DFT results

crystal	space group	method	reflectance (λ = 450 nm) [%]	reflectance (λ = 550 nm) [%]	reflectance (λ = 633 nm) [%]	reflectance (λ = 650 nm) [%]
rhombohedral Mg8Ca3Ba	R3m	r2SCAN meta-GGA	52	76	82	82
Sr6In2Ga	Fmmm	r2SCAN meta-GGA	44	61	67	68
tetragonal Bi4Pt3RhBa2	P-4m2	r2SCAN+rVV10	39	44	47	47
rhombohedral AlPt3O8	R-3m	r2SCAN+rVV10	23	19	16	16
Pt9Cu2Zn	P4/mmm	r2SCAN meta-GGA	67	70	74	74
orthorhombic Sn2AuMg6	Immm	r2SCAN meta-GGA	54	43	31	32
tetragonal GaNi9Si2	P4/mmm	r2SCAN meta-GGA	64	68	69	69
orthorhombic Au5PdMg2	Pbam	r2SCAN meta-GGA	54	57	69	71
orthorhombic GaPtSr	Pnma	r2SCAN meta-GGA	44	50	47	47
monoclinic Ga8Ag2Ir	C2/m	r2SCAN meta-GGA	66	67	65	64
orthorhombic Al5Rh2Sr	Immm	r2SCAN meta-GGA	47	55	63	66
monoclinic PtCuSe4	C2/m	r2SCAN+rVV10	60	64	65	64
monoclinic ZnCaGe2	P21/m	r2SCAN meta-GGA	48	46	48	48
orthorhombic Zn2Ca	Imma	r2SCAN meta-GGA	63	68	68	67
tetragonal SnGaZn2Pd4	P4/mmm	r2SCAN meta-GGA	39	39	66	71
ZrNiIrIn	F-43m	r2SCAN meta-GGA	48	42	41	42
tetragonal RhWTa6	I4/mmm	r2SCAN meta-GGA	55	58	61	62
hexagonal Ga15Zn	P-6m2	r2SCAN meta-GGA	89	89	87	87
tetragonal SnRh6Ta	P4/mmm	r2SCAN meta-GGA	63	62	59	59
orthorhombic V3TiB4	Pmm2	r2SCAN meta-GGA	48	48	52	53
tetragonal GaFeMn	I4mm	r2SCAN meta-GGA	47	49	47	47
tetragonal Pt2FeMo	I4/mmm	r2SCAN meta-GGA	58	59	59	59
tetragonal Al8Co4Y	I4/mmm	r2SCAN meta-GGA	49	45	48	49
Sc3Co2Al	P4/mmm	r2SCAN meta-GGA	52	48	45	45